Within B3LYP-D4/C-PCM, the third transition state in the aqueous cleavage of the Si-H bond of Si(GeH3)F2-H (a cluster model of SiGe) by OH⁻ (3 further explicit waters, etchant at 1 mol/L, associative path; at this point: 2 H transfers) is found to have a Si(central)–H(leaving) bond length of 4.575 Å and an imaginary frequency (absolute value) of 985 cm⁻¹.
Within B3LYP-D4/C-PCM, the second transition state in the aqueous oxidation of the Si-H bond of Si(SiH3)2F-H (a cluster model of silicon) by HO2⁻ (3 further explicit waters, etchant at 1 mol/L, multistep oxidation; at this point: H-O forms, Si-H breaks, O-O breaks and H transfer) is found to have a Si(central)–H(leaving) bond length of 1.621 Å and an imaginary frequency (absolute value) of 720 cm⁻¹.
Within ωB97X-D3(BJ), gaseous SiH2(NMe3)⁺ (doublet, cation of: dihydrido(trimethylamine)silicon) is found to have a Si–H distance (center to ligand) of 1.482 Å, a Si–N separation of 1.877 Å, a H–Si–H angle of 115 ° and a θ(H–Si–N) of 104 °.
the first transition state in the aqueous oxidation of the Si-H bond of Si(SiH3)3-H (a cluster model of silicon) by ClO⁻ (3 further explicit waters, etchant at 1 mol/L, multistep oxidation; at this point: Si-O forms) was studied in B3LYP-D4/C-PCM, where its Si(central)–H(leaving) bond length equals 1.533 Å, its imaginary frequency (absolute value) equals 69 cm⁻¹, its incipient Si–O bond length equals 2.397 Å and its bond angle between the attacking and departing groups equals 176 °.